DFT results

Sr4SbTe2Cl in I4/mmm, no. 139, (100)-oriented surface, 6.5 Å thick film
functional: HSE06
surface energy γ: 0.29 J m-2

BeZnGe2As4 in I-42m, no. 121, (100)-oriented surface, 13.8 Å thick film
functional: r2SCAN+SOC
remark: doubtful: it includes the strain energy of another functional's geometry
surface energy γ: 1.05 J m-2

PdAu4Ag3 in I4/mmm, (100) surface, 6.1 Å film
functional: EAM (force field)
surface energy γ: 1.10 J m-2

Ti4CrGe3 in I4/mcm, no. 140, (101)-oriented surface, 6.6 Å thick film
functional: PBEsol
remark: doubtful
surface energy γ: 2.12 J m-2

KAuI4 in P21/c, no. 14, (001)-oriented surface, 13.5 Å thick film
functional: HSE06
surface energy γ: 0.08 J m-2

BaI4 in P-1, no. 2, (100)-oriented surface, 23.0 Å thick film
functional: r2SCAN+D3(BJ)-ATM
remark: doubtful: it includes the strain energy of another functional's geometry
surface energy γ: 0.21 J m-2

RaAg2SiSe4 in I222, no. 23, (001)-oriented surface, 12.5 Å thick film
functional: PBEsol
surface energy γ: 0.30 J m-2

Mn3Ni in P63/mmc, (10-10) surface, 4.3 Å film
functional: PET-OMat-S (machine-learned potential)
surface energy γ: 2.53 J m-2

Rh3Pt7 in C2/m, no. 12, (100)-oriented surface, 13.7 Å thick film
functional: r2SCAN+SOC
remark: doubtful: it includes the strain energy of another functional's geometry
surface energy γ: 2.25 J m-2

Ag2O3 in Fdd2, no. 43, (110)-oriented surface, 16.2 Å thick film
functional: PBEsol
surface energy γ: 1.46 J m-2

LiO in Pnma, no. 62, (110)-oriented surface, 7.9 Å thick film
functional: MACE-MPA-0 (machine-learned potential)
surface energy γ: 0.80 J m-2

Sr6Rh2Ag in P-31m, no. 162, (10-10)-oriented surface, 12.7 Å thick film
functional: r2SCAN
surface energy γ: 0.59 J m-2

CuPSe in Pnma, no. 62, (001)-oriented surface, 10.7 Å thick film
functional: HSE06
remark: doubtful: it includes the strain energy of another functional's geometry
surface energy γ: 1.10 J m-2

ScAuAgGa in F-43m, no. 216, (110)-oriented surface, 9.2 Å thick film
functional: PET-OMAD-S (machine-learned potential)
surface energy γ: 1.08 J m-2

Ba2NiZn in R3m, (11-20) surface, 6.5 Å film
functional: r2SCAN+rVV10
surface energy γ: 0.61 J m-2

C14 Laves phase CaCd2, (10-10)-oriented surface, 10.3 Å thick film
functional: HSE06
remark: doubtful: it includes the strain energy of another functional's geometry
surface energy γ: 0.70 J m-2

Ba3SnCl2 in Immm, no. 71, (010)-oriented surface, 9.9 Å thick film
functional: LDA
surface energy γ: 0.50 J m-2

In2GaAs2Sb in I-4m2, no. 119, (100)-oriented surface, 8.6 Å thick film
functional: r2SCAN+rVV10+SOC
remark: doubtful: it includes the strain energy of another functional's geometry
surface energy γ: 0.62 J m-2

NaCd4As3 in R-3m, (11-20) surface, 4.4 Å film
functional: PBEsol
surface energy γ: 0.50 J m-2

Cd4ZnSeTe4 in I-4m2, (100) surface, 6.7 Å film
functional: r2SCAN+SOC
remark: doubtful: it includes the strain energy of another functional's geometry
surface energy γ: 0.31 J m-2

AgIn5 in Cmmm, (010) surface, 6.5 Å film
functional: r2SCAN+D3(BJ)
surface energy γ: 0.55 J m-2

V8Ru in I4/mmm, no. 139, (110)-oriented surface, 18.8 Å thick film
functional: WC
remark: doubtful: it includes the strain energy of another functional's geometry
surface energy γ: 3.11 J m-2

CaRhP in P213, no. 198, (001)-oriented surface, 6.1 Å thick film
functional: PBEsol
surface energy γ: 1.41 J m-2

VCrFeSi in F-43m, (110) surface, 6.0 Å film
functional: r2SCAN
remark: doubtful
surface energy γ: 2.16 J m-2